Calculated properties

Pd3In7 in Im-3m, As substituting for Pd, 1 in 12 / MACE-MPA-0 (machine-learned potential) / substitution energy 1.56 eV
TaV₂N₃ in R32, No. 155 / DFT (r2SCAN) / density 9.633 g/cm³ / mean distance to the nearest neighbour 2.100 Å / lattice constant a 4.873 Å / lattice constant c 8.169 Å / mean distance from Ta to its 6 nearest neighbours 2.125 Å / mean distance from V to its 6 nearest neighbours 2.117 Å
BaRhPdSb₂ (1 0 0) surface in P4/nmm, No. 129, 7.0 Å film / HISS / density of states within about 0.2 eV of the Fermi level 0.631 states/eV per atom
Y₆As₂PTe₃ in P1̄, No. 2, neutral P self-interstitial, 36-atom cell / MS-B86bl / density of states within about 0.4 eV of the Fermi level 0.313 states/eV per atom
Sc₃Co₂Zn₃ in P6̄2m, No. 189, neutral Zn self-interstitial, 24-atom cell, from the pure elements / DFT (PBEsol) / formation energy -0.03 eV
Co₂Pd (101̄0) surface in P6̄2m, No. 189, 11.7 Å film / DFT (PBEsol) / surface energy 2.30 J/m2
MgCd5S2Se4 in R3, As substituting for Se (next to 3 Cd and 1 Mg), 1 in 8 / r2SCAN+D3(BJ) / calculated gap between filled and empty levels 0.229 eV
TiCu2Al in P63/mmc, (10-10) surface, 7.1 Å film / optPBE-vdW / work function 4.18 eV
Ga₃N₂P in R3, No. 146, neutral O interstitial, 24-atom cell, from the pure elements / DFT (PBEsol) / formation energy -0.70 eV
Ga₂Te₂BrI in Cm, No. 8, neutral Br monovacancy, 36-atom cell / Hartree-Fock / net spin moment of the cell 1 μB / largest spin moment on one atom 0.321 μB
Ni₂B (dinickel boride) in I4/mcm, No. 140, substitutional Cl on the B site, 1 in 8 / r2SCAN+SOC / density of states within about 0.4 eV of the Fermi level 0.571 states/eV per atom
Pd (palladium), (1 1 1) face, 13.4 Å film / MACE-MPA-0 (machine-learned potential) / surface energy 1.35 J/m2; vs experiment: Pd (fcc, Fm-3m): mean surface energy 2.1 J/m²
Nb₃Rh₇ in C2/m, No. 12 / SevenNet-0 (machine-learned potential) / volume 15.3 Å³/atom
RbTlC2O6 in R-3 / hybrid DFT (HSE06) / calculated widest gap near the Fermi level 3.450 eV / calculated gap between filled and empty levels 3.450 eV
Ni₅Ge, film with its surfaces parallel to the (100) planes, about 11 Å thick, with Pd for the outermost Ni / DFT (LDA) (remark: doubtful) / work function 4.92 eV
zircon-type lutetium orthovanadate, substitutional Ta on the Lu site, 1 in 6 / MS0 / net spin moment of the cell 2 μB / largest spin moment on one atom 0.923 μB